DFT results

* CuBS2 (P21): r2SCAN meta-GGA average LO phonon energy 40 meV
* NbO2F (niobium dioxide fluoride) (Cc): r2SCAN meta-GGA average LO phonon energy 82 meV
* Ag3TaSe2S2 (Cmm2): r²SCAN+rVV10 and r²SCAN average LO phonon energy 30 meV
* LuCuO2 (R-3m): r2SCAN meta-GGA average LO phonon energy 52 meV
* Sr3InRhO6 (R-3c): r2SCAN meta-GGA average LO phonon energy 51 meV
* Bi4V2O11 (Cm): r2SCAN meta-GGA average LO phonon energy 47 meV
* Nb2RuPtSn2 (I-42d): r2SCAN meta-GGA average LO phonon energy 31 meV
* BaCaCdSb2 (Cmc21): r²SCAN+rVV10 and r²SCAN average LO phonon energy 18 meV
* CaMg2P2 (P-3m1): r2SCAN meta-GGA average LO phonon energy 43 meV
* ZnBe3Se4 (P-43m): r2SCAN meta-GGA average LO phonon energy 54 meV
* Ca5As3F (I4/mcm): r2SCAN meta-GGA average LO phonon energy 25 meV
* Sr4SbPO (I4mm): r²SCAN+rVV10 and r²SCAN average LO phonon energy 27 meV
* NaAuO2 (sodium aurate) (Cmcm): r2SCAN meta-GGA average LO phonon energy 43 meV
* LaYS3 (P21/m): r2SCAN meta-GGA average LO phonon energy 34 meV
* InGa7N8 (Cm): r2SCAN meta-GGA average LO phonon energy 88 meV
* Ba2BiScO6 (Fm-3m): r2SCAN meta-GGA average LO phonon energy 59 meV
* CuIn3P2Te2 (P-4m2): r²SCAN+rVV10 and r²SCAN average LO phonon energy 31 meV
* AlN (Fm-3m): r2SCAN meta-GGA average LO phonon energy 112 meV
* TbTaO4 (terbium orthotantalate) (P2/c): r2SCAN meta-GGA average LO phonon energy 71 meV
* As2Te2O9 (Cc): r2SCAN meta-GGA average LO phonon energy 62 meV
* Sm4O4Se3 (Amm2): r2SCAN meta-GGA average LO phonon energy 33 meV
* CdInBr3 (Pnma): r²SCAN+rVV10 and r²SCAN average LO phonon energy 15 meV
* RbAuS (Cmcm): r²SCAN+rVV10 and r²SCAN average LO phonon energy 14 meV
* Li2NiO3 (C2/m): r²SCAN+U average LO phonon energy 65 meV